DFT results

PET-MAD-S 1.6 (machine-learned potential) gives the (100) surface of TaTe4 (space group P4/mcc) (19.9 Å film) a surface energy of 0.05 J/m2.
PBE predicts that indium at the tungsten position (In(W)) in a sheet of WTe2 (tungsten(IV) telluride) (1-in-12 replacement) has a lattice constant a of 3.622 Å, a height between the outermost atoms of 3.706 Å, a mean distance from the doped site to its 6 nearest neighbours of 2.960 Å and a change in area per atom of 3.081 %.
PBEsol predicts that CoPtGeSi(100) surface (space group Pmn21, #31) (thickness t = 3.5 Å) has a surface energy of 1.58 J/m2.
PBE gives the Li-Pd-Cd-In compound Li4PdCdIn2 (space group R3m, #160) a lattice constant a of 4.650 Å and a lattice constant c of 22.93 Å.
LDA predicts that a neutral indium self-interstitial (In(i)) in ordered Sc0.5In0.5N (space group P-6m2, #187) (vs. pure elements, 32 atoms/cell) (remark: doubtful: it includes the strain energy of another functional's geometry) has a formation energy of 6.48 eV.
PBE predicts that ordered AuBr0.75Cl0.25 (space group Imm2, #44) has a formation energy of -0.21 eV/atom.
PBE predicts that YInSi2O7 (space group C2, #5) has a mean distance from In to its 6 nearest neighbours of 2.205 Å and a mean distance from Y to its 6 nearest neighbours of 2.285 Å.
PET-MAD-S 1.6 (machine-learned potential) gives TiIrSi2 (space group Pmn21) a volume of 14.1 Å³/atom.